First-principles data

Crystal  Space group  System  Theory  Remark  Result
gas-phase reaction Cu(dmap)2 + H2 → CuH(dmap) + Hdmap  -  dmap: 1-dimethylamino-2-propoxo  r2SCAN-D4//PBE0-D3(BJ)  not checked against measurements; the saddle lies below the separated products; oxidative addition wasn't searched  activation enthalpy at 298 K (one step, from separated reactants) 96.8 kJ/mol
amorphous SiO2 with 4.1 × 10¹⁴ Si-CH3 groups/cm²  -  etch step (*O)3Si(CH3) + HCl(g) → (*O)3SiCl + CH4(g) (HCl replacing CH3), at the Si that starts bonded to O at 1.61, O at 1.64, O at 1.66 and C at 1.84 Å, whose 1.84 Å bond breaks, 1.45 nm² cell  HSE06-D3(BJ)//r2SCAN+rVV10 with a ωB97M-V cluster correction  not checked against measurements; may include the release of crowding strain; one patch of a glass that a learned potential made; one site of one small amorphous model  reaction energy (from the separated reactants to the separated products) -0.99 eV; reaction energy (from the separated reactants to the adsorbed products, before desorption) -1.22 eV; desorption energy of the gaseous product 0.23 eV
bimolecular gas-phase insertion step SiCl2 + IrF6 → Ir(SiCl2F)F5  -  -  ωB97X-D3(BJ)  a species has a lower, rearranged form  Hirshfeld charge on the Ir in the product 0.66 e; Hirshfeld charge on the Si in the product 0.39 e
InGaZnO4 in a low-density amorphous state at 4.75 g/cm³  -  Zn atom (bonded to 3 O; 2.56 Å from the defect) at an O vacancy (charge +2; the missing O was bonded to 2 In and 1 Zn; nearest metals In at 2.5 Å, Zn at 2.6 Å, In at 2.7 Å, Ga at 3.3 Å and Ga at 3.6 Å)  r2SCAN meta-GGA  not checked against measurements; a learned potential made the glass; the structure isn't a minimum in HSE06; includes a lasting rearrangement of the glass; without the cell's charged background, about 0.2 eV higher per unit of positive charge; with the core hole its sign may differ  initial-state Zn 1s binding-energy shift (relative to its element's mean in the defect-free film) 0.91 eV; initial-state Zn 1s binding-energy shift (relative to the same atom without the defect) 0.38 eV
Cl atom elimination from ReO2Cl3 upon gas-phase electron capture to leave the ReO2Cl2⁻ anion  -  -  ωB97M-V//ωB97X-D3(BJ)  not checked against measurements; far from the other functionals  thermochemical threshold energy at 0 K -1.24 eV
gas-phase reaction BMeF2 → BMeF + F  -  -  PBE0-D3(BJ)  -  B-F distance to the leaving ligand in the reactant 1.323 Å; total Wiberg-Mayer bond order to the leaving ligand 0.98; relaxed force constant of the bond that breaks 658 N/m; Bader charge on the leaving ligand in the reactant -0.84 e; electronic dissociation energy to unrelaxed fragments 711 kJ/mol
near-interface Si dangling bond backed by three O, SiO2 on Si0.75Ge0.25(001) strained to Si  -  3.6 Å into the amorphous SiO2 from interface 2, total charge 0, reaction: Si-F + H2O → Si-OH + HF  r2SCAN + transition-state theory with a kT/h prefactor  one path at one site in one model; not checked against measurements  log10 of the zero-point-corrected forward rate per second (at 125 °C) -1.5; log10 of the zero-point-corrected forward rate per second (at 400 °C) 4.6
Gd-substituted wurtzite GaN (8.33% cation-site substitution)  -  stress-free, one quasi-random Ga44Gd4N48 cell, uniform polarization reversal through the layered hexagonal structure  r2SCAN+rVV10  4f levels left out  volume per cation site (at the transition state) 23.23 Å³; c/a ratio (at the transition state) 1.406; calculated band gap (at the transition state) 1.72 eV
Si-N bond breaking by acid hydrolysis (H3O⁺ in water, Si3N4 cluster model Si(NH2)3-NHSiF3)  -  3 further explicit waters, etchant at 1 mol/L, associative path  LC-ωPBE-D3(BJ)/SMD//B3LYP-D4  this method missed its lab check; the change with temperature is unreliable; probably overstates the barrier, as another protonated group would leave first; ωB97M-V's Si-N barriers are far below those from measured etch rates  log10 of the Eyring rate per bond in s⁻¹ (80 °C, 1 mol/L of etchant) -4.4; log10 of the Eyring rate per bond in s⁻¹ (160 °C, 1 mol/L of etchant) -1.4
amorphous Si3N4 surface with 4.3 NH2 nm⁻² and 4.3 NH nm⁻²  -  reaction N-H* + SiH3(NSi2H6) → N-SiH3* + disilazane, 1.16 nm² cell, gas at 10 Pa  transition-state theory on ωB97M-V//r2SCAN+rVV10  r2SCAN+rVV10 missed its lab check on sticking probabilities; its edge-sharing tetrahedra may be unusually reactive; one patch of a glass that a learned potential made; the slab has a lower form; with estimated vibrations  log10 of the rate constant of the reaction from the adsorbed state in s⁻¹ (250 °C) 2.0
bare (100) face of MgO  -  surface Mg atom (bonded to 5 O, and to Cl of the adsorbate; 0.1 Å above the adsorbate-free surface's top heavy atom) beside intact adsorbed AlMe2Cl, coverage 0.71 per nm²  HSE06 ΔSCF on r2SCAN+rVV10 geometries  its lab check passed, but had no case like this; its calibration, in a metal, may not carry over  core-level Mg 2p3/2 binding energy (from the vacuum level of the adsorbate-free surface, calibrated to one measured line) 53.81 eV
first transition state in the aqueous cleavage of the Si-Br bond of Si(SiH3)3-Br (a cluster model of silicon after a halogen's etch) by HF  -  3 further explicit waters, etchant at 1 mol/L, associative path; at this point: Si-F forms and 2 H transfers  ωB97M-V/SMD//B3LYP-D4  -  Si-Br Wiberg bond order (bond to the leaving group) 0.71; intrinsic atomic orbital charge on the central Si 0.19 e; intrinsic atomic orbital charge on the leaving Br -0.42 e; Si-F Wiberg bond order (forming bond) 0.10
KHg2  No. 74  r2SCAN structure, axes a < b < c  r2SCAN + Boltzmann transport with a constant mean free path  this method missed its lab check  ordinary weak-field Hall coefficient at 295 K (negative if electron-like) (field along a) -2.44 ×10⁻¹⁰ m³/C; ordinary weak-field Hall coefficient at 295 K (negative if electron-like) (field along b) -3.60 ×10⁻¹⁰ m³/C; ordinary weak-field Hall coefficient at 295 K (negative if electron-like) (field along c) -2.09 ×10⁻¹⁰ m³/C; ordinary weak-field Hall coefficient at 295 K (negative if electron-like) (averaged over directions) -2.71 ×10⁻¹⁰ m³/C
Si(111):H (1 H per top Si)  -  etch step (*Si)GeH2(OH) → *SiH + GeH(OH)(g) (GeH(OH) leaving), 1.15 nm² cell  RPBE//r2SCAN+rVV10  r2SCAN+rVV10 missed its lab check on barriers  activation barrier 1.39 eV; reverse barrier (from the adsorbed products) 0.42 eV; overall barrier (largest rise from any state to a later one, desorption included) 1.39 eV
silicon carbide  No. 186  4H polytype, in tension along [10-10], other stresses relaxed  r2SCAN meta-GGA  -  transverse strain (perpendicular to the load and to [-12-10], at 1% tensile strain) -0.1 %; transverse strain (perpendicular to the load and to [-12-10], at 2.5% tensile strain) -0.2 %; transverse strain (perpendicular to the load and to [-12-10], at 5% tensile strain) -0.4 %; transverse strain (perpendicular to the load and to [-12-10], at 7.5% tensile strain) -0.6 %; transverse strain (perpendicular to the load and to [-12-10], at 10% tensile strain) -0.8 %; transverse strain (perpendicular to the load and to [-12-10], at 12.5% tensile strain) -0.9 %
MoI4(g) + 6 SiH2I2(g) → MoSi2(s) + 4 SiI4(g) + 6 H2(g)  -  -  RPBE//rev-vdW-DF2  this method missed its lab check, putting depositions too far uphill  electronic reaction energy -2.20 eV; reaction free energy with each gas at 1 bar (200 °C) -3.07 eV; reaction free energy with each gas at 1 bar (300 °C) -3.22 eV; reaction free energy with each gas at 1 bar (400 °C) -3.38 eV
SiBr2 adsorbed on the Si-terminated Mo5Si3(110) surface  -  -  rev-vdW-DF2  -  shortest bond from adsorbate Si to surface Mo 2.50 Å; Br-Si bond length within the adsorbate 2.27 Å
bare Al2O3(0001) (α phase)  -  reaction SiMe3(NMe2) → SiMe3* + NMe2* (dissociative adsorption), 1.37 nm² cell  HSE06-D3(BJ)//r2SCAN+rVV10  not checked against measurements  adsorption energy before reaction (negative if bound) -2.55 eV; reaction energy (from the separated reactants to the product) -1.52 eV; reaction energy (from the separated reactants to the product, at the best site found) -1.66 eV
Mo(110) with one threefold-site O atom per two top-layer Mo atoms (2×1 periodicity)  -  Mo atom (bonded to 6 F) of intact adsorbed MoF6, coverage 0.89 per nm²  r2SCAN ΔSCF on r2SCAN+rVV10 geometries  its lab check passed, but had no case like this; partly dissociated, with a bond stretched by over 18%; at best metastable, as a reacted form is lower; a bond of the surface opens; about the mean of a spin-split line; less sure for a transition metal in a compound  core-level Mo 3d5/2 binding energy (from the Fermi level, calibrated to one measured line) 229.41 eV; core-level Mo 3d5/2 binding-energy shift (relative to the substrate's own line) 1.51 eV; initial-state part of the Mo 3d5/2 shift (relative to the substrate's own line) 1.90 eV; final-state (screening) part of the Mo 3d5/2 shift (relative to the substrate's own line) -0.39 eV
β-gallia  -  substitutional N impurity at the O site, on the O site with 3 Ga neighbours at a mean 1.87 Å, net spin 0 μB at charge +1 and 1 μB at charge 0  HISS  a lower electronic state was found; one vibration describes it poorly; the host also self-traps holes; from an extrapolated curve; such barriers missed their lab check, and real ones can be far lower  Marcus capture barrier (hole capture at charge 0) 0.18 eV
amorphous mixed oxide of indium, gallium and zinc in the atomic proportions 3:2:1  -  O atom (bonded to 1 In, 1 Ga and 1 Zn at 1.85 to 2.16 Å) (the higher in coupling of 2 such), defect-free, quenched sample 1  r2SCAN with semicore states  such values missed their lab check; a learned potential made the glass  quadrupole coupling C_Q of ¹⁷O 5.82 MHz
gas-phase reaction AlEt3(NHMe2) → AlEt3 + HNMe2  -  -  CCSD(T)//PBE0-D3(BJ)  -  bond dissociation enthalpy at 298 K 121.7 kJ/mol
hexagonal gallium(III) nitride  -  interstitial Mo atom  r2SCAN meta-GGA  the spin is unsure; a lower state may be missing  local moment on the Mo atom (charge +1, in its PAW sphere) 0.80 μB
product complex for the gas-phase ligand-exchange reaction TaF5 + AlH3 → TaHF4 + AlH2F  -  singlet  PBE0-D3(BJ)//ωB97X-D3(BJ)  not checked against measurements  enthalpy at 298 K relative to the separated reactants -130.7 kJ/mol
aqueous conversion of [Co(C6H5O3)(H2O)4]⁺ (octahedral, quartet, ligand bound by 1 carbonyl O and 1 phenolic O) to [Co(C6H5O3)(H2O)3]⁺ (trigonal bipyramidal, quartet, ligand bound by 1 carbonyl O and 1 phenolic O)  -  balanced by liquid water; ligand, in any protonation state: maltolate  PBE0-D3(BJ)/SMD//B3LYP-D4 with no outer waters  not checked against measurements  standard Gibbs energy change at 25 °C 6.9 kJ/mol
gallium(III) arsenide  No. 216  iron on a gallium site at a coherent twin boundary (CTB) on (111), a rotation twin, charge 0  PBEsol on rescaled r2SCAN geometries (VASP)  not checked against measurements  segregation energy (on the site nearest the fault plane, negative if bound) -0.031 eV
wurtzite Al0.67Sc0.33N with Mg on 8.33% of the cation sites and Si on 8.33% of the cation sites  -  stress-free, one quasi-random Al24Sc16Si4Mg4N48 cell  r2SCAN+rVV10  -  volume per cation site 23.13 Å³; c/a ratio 1.528; mean internal parameter u 0.3953
hydroxylated bixbyite In2O3(111), with 3.4 bridging OH per nm²  -  Hf atom (in C9H24HfN3; bonded to 3 N, and to 2 O of the surface) of the adsorbed product of the step O-H* + Hf(NEtMe)4 → O-Hf(NEtMe)3* + HNEtMe, coverage 0.56 per nm²  r2SCAN ΔSCF on r2SCAN+rVV10 geometries  not checked against measurements; the product may have lower forms; less sure for a transition metal in a compound  core-level Hf 4f7/2 binding-energy shift (relative to Hf bonded to 4 N in gaseous Hf(NEtMe)4) -0.77 eV; initial-state part of the Hf 4f7/2 shift (relative to Hf bonded to 4 N in gaseous Hf(NEtMe)4) 0.01 eV; final-state (screening) part of the Hf 4f7/2 shift (relative to Hf bonded to 4 N in gaseous Hf(NEtMe)4) -0.78 eV
amorphous In-Zn oxide (In:Zn = 1:3)  -  Zn atom (bonded to 4 O; 1.68 Å from the defect) at an O vacancy (charge +2; the missing O was bonded to 3 In and 1 Zn; nearest metals Zn at 1.7 Å, In at 2.6 Å, In at 2.7 Å, In at 2.8 Å and Zn at 3.2 Å)  r2SCAN meta-GGA  not checked against measurements; a learned potential made the glass; includes a lasting rearrangement of the glass; without the cell's charged background, about 0.2 eV higher per unit of positive charge; with the core hole its sign may differ  initial-state Zn 1s binding-energy shift (relative to its element's mean in the defect-free film) 0.00 eV; initial-state Zn 1s binding-energy shift (relative to the same atom without the defect) 0.22 eV
MoO2Cl2(a) + Si(a) → MoO2Cl(a) + SiCl(a) on Mo3Si(110) (Si-terminated)  -  -  optB88-vdW//rev-vdW-DF2  this method puts whole depositions too far uphill  reaction energy (each species adsorbed separately) -0.04 eV
titanium trialuminide  No. 139  interstitial Cl atom, under 1 bar each of HCl and H2, if no compound forms  RPBE on rescaled r2SCAN geometries  not checked against measurements  log10 of the solubility in Cl atoms per host atom (100 °C) -69.0; log10 of the solubility in Cl atoms per host atom (400 °C) -40.6; log10 of the solubility in Cl atoms per host atom (800 °C) -27.3
amorphous InGaO_x (In/Ga = 1/2)  -  O atom (bonded to 2 In and 1 Ga at 1.88 to 2.33 Å), defect-free, quenched sample 2  r2SCAN meta-GGA  such values missed their lab check; a learned potential made the glass; the sign means little, as η is near 1  quadrupole coupling C_Q of ¹⁷O 4.83 MHz; field-gradient asymmetry η 0.92